Calculated properties

r²SCAN ΔSCF with a full core hole predicts that Cl–Si–Si–Cl dimers at +1.5% strain has a left-atom Si 2p core level shift of 0.76 eV and a right-atom Si 2p BE shift of 0.76 eV. r2SCAN meta-GGA gives the He interstitial in La$_{3}$Ni$_{4}$Si$_{4}$ in I4/mmm an E$_{b}$ of one added He atom of -0.73 eV, a V(host + one He atom) − V(host) of 17.6 Å^3 and a change in the cell's net magnetic moment due to a single helium interstitial of 0.00 μ_B. r2SCAN meta-GGA predicts that the (100) surface of Pt5Si2 in C2/c has a vacuum work function of 5.0 eV. r2SCAN meta-GGA gives FeSi-type PtGa a density of 14.77 g/cc, an energy relative to competing phases of 32 meV/atom, a cohesive energy of the solid of 4.94 eV/atom and a total density of states (TDOS) at E$_{F}$ of 0.21 per eV per atom. B3LYP-D3(BJ) predicts that SiMe(tBu)2(OMe), 400 °C has a transition-state (TS) energy for the reaction on oxide of 1.13 eV and a ΔE of reaction on oxide of -0.45 eV. r2SCAN meta-GGA gives Zr$_{2}$Ru$_{3}$Ir in P6$_{3}$/mmc (remark: the magnetic order is undecided) a net magnetization of 0.1 μ_B/atom. r2SCAN meta-GGA predicts that BiB$_{3}$O$_{6}$ in P$\bar{1}$ has a density of 4.67 g/cc, an energy relative to competing phases of 49 meV/atom and a cohesive energy of the solid of 6.05 eV/atom. In experiments on BiB3O6 (α, C2), the density is 5.033 g/cm³ (single crystal). PET-MAD gives the (001) face of ScNi$_{3}$Ru$_{3}$P$_{4}$ in Pm an energy of the CO dissociation transition state, optimised and evaluated with a machine-learned interatomic potential of 0.60 eV, a machine learning force field (MLFF) energy of nondissociative CO adsorption at MLFF-relaxed geometries of -1.98 eV and a dissociative adsorption energy of CO with fragments on neighboring sites, relaxed and evaluated with a machine-learned potential of -2.33 eV. r²SCAN+rVV10 predicts that the (331) face of NbFeSb in F$\bar{4}$3m (no spin) (remark: may be polar) has a surface energy per unit area of 2.5 J/m2. HSE06 hybrid DFT predicts that gunningite (ZnSO$_{4}$·H$_{2}$O) has a calculated band gap of 6.6 eV. r²SCAN+rVV10 predicts that Tl$_{2}$Cd$_{3}$Cl$_{8}$ in R$\bar{3}$m has an E$_{form}$ of -1.3 eV/atom. DFT (PBE) predicts that the (100) face of BaPb$_{3}$ in Pm$\bar{3}$m has a surface energy per unit area of 0.4 J/m2. r2SCAN meta-GGA gives NaHf$_{4}$P$_{5}$ in R$\bar{3}$m a net magnetization of 0.0 μ_B/atom. r2SCAN meta-GGA gives Sr$_{2}$Cu$_{2}$O$_{5}$ in P4/mmm a density of 5.71 g/cc, an energy relative to competing phases of 106 meV/atom, a cohesive energy of the solid of 4.56 eV/atom and a total density of states (TDOS) at E$_{F}$ of 0.33 per eV per atom. DFT (PBE) predicts that LiIrAl$_{2}$ in Fm$\bar{3}$m has an E$_{form}$ of -0.7 eV/atom. r²SCAN+rVV10 gives ZrPtAu in I4mm an atomic volume of 18 A^3/atom.